Calculations on Cs2Sr(CO3)2 (space group R-3m) with DFT-HSE06 yield a calculated band-gap energy of 6.13 eV.
Calculations on orthorhombic K2O6PSb (space group Pnma, #62) with DFT-HSE06 yield a calculated band-gap energy of 4.62 eV.
With DFT-HSE06, we obtain for trigonal O8P2PaV (space group P-3m1, #164) a calculated band-gap energy of 2.06 eV.
With DFT-HSE06, we obtain for CuF2 (space group Cmmm) a calculated band-gap energy of 4.54 eV.
With DFT-HSE06, we obtain for Ca2CuZn2P3 (space group P63/mmc) a calculated band-gap energy of 0.88 eV.
Calculations on monoclinic copper iron fluoride (Cu2FeF6) (space group P21/c, #14) with DFT-HSE06 yield a calculated band-gap energy of 1.48 eV.
Calculations on rhombohedral barium bismuth oxide (Ba8Bi10O27) (space group R-3, #148) with DFT-HSE06 yield a calculated band-gap energy of 0.00 eV.
Calculations on tetragonal C2Cs4I13Pr6 (space group I41/amd, #141) with DFT-HSE06 (remark: 4f levels left out) yield a calculated band-gap energy of 0.27 eV.